Calculated properties

Compound; Space group; Case; Theory; Remark; Result
SrMg2Sb2O8; P-3, trigonal; -; HSE06; doubtful; hole effective mass (harmonic mean over directions) 6.412 m0
Cs2TaOCl5; I4mm, tetragonal; -; PBEsol; -; hole effective mass (harmonic mean over directions) 1.792 m0
TlAuSe; Cmcm, orthorhombic; at the lattice parameters of KAuSe; BEEF-vdW; doubtful; hole effective mass (harmonic mean over directions) 0.610 m0
hydrogen bromide phase III; -; biaxially strained by -1.2% in the (001) plane; r2SCAN; -; hole effective mass (harmonic mean over directions) 1.157 m0
ordered Ga0.5Al0.5P; P3m1, trigonal; biaxially strained by +1% in the (0001) plane; PBEsol; -; "hole effective mass (harmonic mean over directions) 0.345 m0; E_strain 2.236 meV atom⁻¹; average in-plane stress (tensile positive) 1.855 GPa"
AgCu2PS4; I-42m, tetragonal; -; PBEsol; doubtful; hole effective mass (harmonic mean over directions) 0.634 m0
MnTeO3 (manganese(II) tellurite); P21/c, monoclinic; -; PBEsol; "not the ground state; doubtful"; hole effective mass (harmonic mean over directions) 2.302 m0
In2AlTeSe2; Cm, monoclinic; -; LDA; -; hole effective mass (harmonic mean over directions) 0.234 m0
LaLiCdAs2; P3m1, trigonal; -; PBEsol; -; "hole effective mass (harmonic mean over directions) 0.235 m0; G_Hill 37.15 GPa; E_Hill 92.81 GPa; elastic stiffness c11 114.1 GPa; elastic stiffness c12 32.68 GPa"
ordered In0.4Ga0.6P; Cm, monoclinic; uniaxial strain ε = -1.2% along [010]; PBEsol; -; "hole effective mass (harmonic mean over directions) 0.183 m0; E_strain 1.179 meV atom⁻¹; uniaxial tensile stress (negative in compression) -1.385 GPa"
La2O3 (lanthanum(III) oxide); Pnma, orthorhombic; -; TASK; -; hole effective mass (harmonic mean over directions) 2.521 m0
Ba3PbS4; P4/mmm, tetragonal; -; BEEF-vdW; -; hole effective mass (harmonic mean over directions) 0.375 m0
AgBi2S3Cl; P21/m; -; rSCAN; doubtful; hole effective mass (harmonic mean over directions) 0.517 m0
Cs2K2HfSe4; C222; -; r2SCAN; doubtful; hole effective mass (harmonic mean over directions) 5.250 m0
C4H20B4Cl2N2O6; P-1, triclinic; +2.4% [010] uniaxial strain, lateral dimensions fixed; HSE06+D3; doubtful; hole effective mass (harmonic mean over directions) 5.298 m0
ordered Sr0.25Ca0.75O3; C2, monoclinic; -; vdW-DF3-opt2; -; hole effective mass (harmonic mean over directions) 2.127 m0